We ran r2SCAN on HSE06 geometries on vanadium (V, which isn't a vacancy) on Al's site in alpha-Al2O3 [R-3c] (charge 0, spin 1, about C3 symmetry, nucleus: O with 4 Al at 1.85 to 1.97 Å, 3.89 Å from the atom with the most spin, mean of 3 alike) and found that its C_Q(¹⁷O) is 2.22 MHz and its net spin within the atom's Voronoi cell is 0.000 electrons.
When a defect pair of N on the O site and Si on the Hf site in HfO4Zr [Pc, no. 7] (polar orthorhombic phase, Hf and Zr in alternate (001) planes, charge 0, spin 1/2, on the O site with 2 Hf and 1 Zr at a mean 2.11 Å, about C1 symmetry, nucleus: O with 1 Si at 1.98 Å, 2 Zr at 2.15 to 2.31 Å and 1 Hf at 2.18 Å, 2.64 Å from the atom with the most spin) is calculated with r2SCAN on HSE06 geometries (remark: this charge is never the stable one), the C_Q(¹⁷O) is -1.78 MHz and the net spin within the atom's Voronoi cell is 0.025 electrons.
We ran PBEsol on HSE06 geometries on Ba on Hf's site next to a vacancy of O in monoclinic HfO2 [P21/c] (charge -1, spin 1/2, on the O site with 3 Hf at a mean 2.08 Å, about C1 symmetry, nucleus: O with 4 Hf at 2.07 to 2.25 Å, 5.52 Å from the atom with the most spin) (remark: the sign means little, as η is near 1) and found that its C_Q(¹⁷O) is 0.80 MHz.
We ran r2SCAN on HSE06 geometries on a defect pair of N on the O site and Zn on the Ga site in monoclinic Ga2O3 (charge +3, spin 1/2, on the Ga site with 4 O at a mean 1.84 Å and the O site with 3 Ga at a mean 1.91 Å, about Cs symmetry, nucleus: O with 1 Zn at 1.92 Å and 3 Ga at 1.94 to 2.00 Å, 2.6 Å from the atom with the most spin) and found that its C_Q(¹⁷O) is -1.57 MHz and its net spin within the atom's Voronoi cell is 0.026 electrons.